[SevenNet-0+D3(BJ) (machine-learned potential)] B6 In1 Sb7 in R3: lowest Γ-point phonon frequency excluding acoustic modes (imaginary reported as negative) = 60.66 cm⁻¹